Computed values

r2SCAN+rVV10 gives In2GaAlSe6 in C2/c a V_zz(In) of 9.64 ×10²¹ V/m², an EFG asymmetry parameter η at the In site of 0.15, an unsigned quadrupole coupling constant (QCC) of In of 180 MHz, a highest zero-field quadrupole resonance frequency of the In nuclei of 29.9 MHz, a V_zz(Ga) of -2.03 ×10²¹ V/m² and an EFG asymmetry parameter η at the Ga site of 0.39.

r2SCAN+rVV10 predicts that AgBiTe₂ (silver bismuth telluride) in R-3m has a V_zz(Te) of 1.57 ×10²¹ V/m² and an EFG asymmetry parameter η at the Te site of 0.00.

DFT (r2SCAN) predicts that Hf₆Fe₅Ga in Immm has a V_zz(Ga) of -0.76 ×10²¹ V/m², an EFG asymmetry parameter η at the Ga site of 0.25, an unsigned quadrupole coupling constant (QCC) of Ga of 3.16 MHz and a highest zero-field quadrupole resonance frequency of the Ga nuclei of 1.60 MHz.

r2SCAN+rVV10 gives C₁₀H₁₂CdN₁₀O₄S₂ in P2₁/c a V_zz(Cd) of 6.75 ×10²¹ V/m², an EFG asymmetry parameter η at the Cd site of 0.87, a V_zz(S) of 21.0 ×10²¹ V/m², an EFG asymmetry parameter η at the S site of 0.25, an unsigned quadrupole coupling constant (QCC) of S of 35.2 MHz and a highest zero-field quadrupole resonance frequency of the S nuclei of 17.8 MHz.

DFT (r2SCAN) predicts that Sc₂RuIn₂ in I4/mmm has a V_zz(Sc) of 0.96 ×10²¹ V/m², an EFG asymmetry parameter η at the Sc site of 0.00, an unsigned quadrupole coupling constant (QCC) of Sc of 5.11 MHz, a highest zero-field quadrupole resonance frequency of the Sc nuclei of 1.10 MHz, a V_zz(Ru) of 8.74 ×10²¹ V/m² and an EFG asymmetry parameter η at the Ru site of 0.00.

DFT (r2SCAN) gives Cs₂MgF₄ in I4/mmm a V_zz(Cs) of 3.12 ×10²¹ V/m², an EFG asymmetry parameter η at the Cs site of 0.00, an unsigned quadrupole coupling constant (QCC) of Cs of 0.258 MHz, a highest zero-field quadrupole resonance frequency of the Cs nuclei of 0.055 MHz, a V_zz(Mg) of -1.72 ×10²¹ V/m² and an EFG asymmetry parameter η at the Mg site of 0.00.

DFT (r2SCAN) gives Eu₂HoTaO₆ in P2₁/c a V_zz(Eu) of -10.6 ×10²¹ V/m², an EFG asymmetry parameter η at the Eu site of 0.14, an unsigned quadrupole coupling constant (QCC) of Eu of 232 MHz, a highest zero-field quadrupole resonance frequency of the Eu nuclei of 69.2 MHz, a V_zz(Ta) of -4.68 ×10²¹ V/m² and an EFG asymmetry parameter η at the Ta site of 0.79.

r2SCAN+rVV10 predicts that C₅H₅ClN₂ in P2₁/c has a V_zz(Cl) of 35.6 ×10²¹ V/m², an EFG asymmetry parameter η at the Cl site of 0.07, an unsigned quadrupole coupling constant (QCC) of Cl of 70.3 MHz and a highest zero-field quadrupole resonance frequency of the Cl nuclei of 35.2 MHz.